Simulation summary

hybrid DFT (HSE06) predicts that a defect of charge +2 consisting of holes self-trapped as a peroxide in an amorphous oxide of indium, gallium and zinc in the atomic ratio 3:2:1 (average of sites at the valence band top, E_F set to the conduction band minimum, perfect film as the energy zero) (remark: a learned potential made the glass; not checked against measurements, and a related check on crystals missed) has a formation energy in charge state +2 of 3.09 eV.

PBEsol on rescaled r2SCAN geometries predicts that a free-standing 1.88 nm thick (10-10) film of Ru (P63/mmc) (16 atomic layers, both faces Ru-terminated and cut 0.78 Å above the next layer) (remark: functionals differ widely on its moments) has a DOS at E_F of 1.04 states/(eV atom).

transition-state theory on HSE06-D3(BJ)//r2SCAN+rVV10 predicts that the reaction Si-H* + Ru(cymene)(chd) → Si-Ru(chd)(cymene·H)* (Ru(cymene)(chd) = (1,3-cyclohexadiene)(p-cymene)ruthenium) on Si(100)-(2×1) with H-Si-Si-H surface dimers (one H per dimer atom) (A = 1.18 nm², P = 10 Pa) (remark: r2SCAN+rVV10 missed its lab check on sticking probabilities; a higher saddle may lie on the way; a lower path may exist; crowded by its periodic images; with estimated vibrations) has a log10 of the first-order rate constant for reaction of the adsorbed species, in s⁻¹, at 250 °C of 3.5.

PBE0-D3(BJ) on r2SCAN+rVV10 geometries predicts that the reaction Si-Si + NH3 → Si-NH2 + H-Si of one molecule with one Si-Si bond in amorphous SiC:H dielectric whose H atomic fraction is 42% (represented by Si40C44H60) (at a representative 2.31 Å Si–Si bond, attacked Si coordinated by 1 H, 2 C and 1 Si, leaving Si by 2 C and 2 Si at 103°, 113° and 114° to the bond) (remark: barely checked against measurements; the glass is a bond-switching model; other bonds change too; probably about 0.2 eV too low, to judge by coupled cluster on molecules) has an E(TS) − E(free molecule) − E(empty glass) of 2.95 eV and an energy barrier relative to the most stable pre-reaction complex at the bond of 3.05 eV.

PBEsol (partly with r2SCAN force constants) + T-matrix and Boltzmann transport predicts that Fe on Zn's site in ZnInGaO4 (R3m) (ordered model, charge +1, 5 unpaired electrons, no free-carrier scattering, 1e20 defects/cm³, averaged over directions) (remark: the same calculation in r2SCAN missed its lab check on dopants that give free carriers; the defect's scattering is probably a little low; leaves out scattering by the defect's spin or reorientation; the real, disordered material conducts heat much less well) has a phonon thermal conductivity at 300 K with mean free paths limited to 20 nm by boundary scattering of 5.24 W/m-K, a phonon thermal conductivity at 300 K with mean free paths limited to 100 nm by boundary scattering of 9.32 W/m-K and a phonon thermal conductivity at 300 K with mean free paths limited to 1000 nm by boundary scattering of 15.9 W/m-K.

HSE06 ΔSCF on r2SCAN geometries gives the Al(Zr)–F(O) complex in monoclinic zirconia (P2_1/c) (charge 0, on the O site with 3 Zr at 2.05 to 2.16 Å, atom: F with 2 Zr at 2.20 to 2.27 Å, 1 Al at 2.36 Å and 5 O at 2.61 to 2.80 Å, part of the defect) (remark: such values missed their lab check, which had only other elements) a F 1s binding energy minus that of fluorine substituting for oxygen in charge state +1 of -1.07 eV.

transition-state theory with Eckart tunneling on PBE0-D3(BJ)//ωB97X-D3(BJ) predicts that the gas-phase oxidative addition IrH(CO)3 + H2O → IrH2(OH)(CO)3 (remark: the same calculation in ωB97M-V missed its lab check on rates; may be far slower at low pressure) has a log10 of the bimolecular rate constant in cm³/(molecule·s) at 100 °C (high-pressure limit) of -32.1, a log10 of the bimolecular rate constant in cm³/(molecule·s) at 200 °C (high-pressure limit) of -28.3, a log10 of the bimolecular rate constant in cm³/(molecule·s) at 300 °C (high-pressure limit) of -25.7 and a log10 of the bimolecular rate constant in cm³/(molecule·s) at 400 °C (high-pressure limit) of -23.8.

hybrid DFT (HSE06) gives the C(Si)–V(O) complex in low quartz (silica) (charge -1, spin 1/2, about C1 symmetry, nucleus: C with 2 O at 1.35 to 1.38 Å and 1 Si at 1.87 Å, part of the defect and with the most spin) an A_iso(¹³C) of 94.7 MHz, a dipolar ¹³C hyperfine coupling constant T (A∥ = a_iso + 2T) of 74.3 MHz, a spin density integrated over the atom's Voronoi cell of 0.689 electrons, an integrated s spin density inside the atomic PAW sphere of 0.026 electrons and a N_p↑ − N_p↓ in the atom's PAW sphere of 0.377 electrons.

DFT (PBEsol) gives the solute Ag on the (111) surface of Ni (Fm-3m) (unreconstructed, with the A step (close-packed, with a square microfacet), on the vicinal (557) surface with terraces 12.0 Å wide, one Ag per 7.3 Å of step, with Ag as an adatom on the terrace, in an fcc hollow) (remark: converged only to about 0.04 eV) a ΔΦ relative to the clean surface of -0.49 eV.

RPBE//rev-vdW-DF2 predicts that the elementary step cyclo[CH(SiH3)CHCHCHCH]_ads → cyclo[CH(SiH2)CHCHCHCH]_ads + H_ads at the Si-terminated CoSi2(111) surface (remark: DFT didn't follow the whole path; the reactant is unbound in this method, so this means little) has an activation energy from the adsorbed reactant of 0.75 eV.

DFT-LDA predicts that anatase TiO2 with 1 Er for Ti and 1 interstitial H in 8 formula units (lowest arrangement found, stress-free, space group P1, the ideal anatase cell's axes a ≤ b) (remark: not checked against measurements; functionals disagree on whether it's polar; includes local shifts around the defects) has an average polar displacement of Ti along a of 0.015 Å, a polar displacement parallel to b averaged over titanium sites of 0.034 Å and an avg. Ti polar shift ∥ c of 0.039 Å.

r2SCAN+rVV10 predicts that a single HfSe2 sheet placed on a single polar sheet of CuInP2Se6 (√3×√3 HfSe2 on the Cu side of the 1×1 polar layer, rotated 30°, polar layer strained to match and polarized toward the interface) (remark: not checked against measurements) has a valence band maximum relative to the vacuum above (at Γ in the supercell's folded zone) of -5.783 eV, a layer 1 contribution to the VBM (layers counted from the bottom) of 97 %, a layer 2 contribution to the VBM (layers counted from the bottom) of 3 %, a conduction band minimum relative to the vacuum above (at M in the supercell's folded zone) of -4.976 eV, a proportion of the conduction-band-edge state localised in layer 1 from the bottom of 1 % and a proportion of the conduction-band-edge state localised in layer 2 from the bottom of 99 %.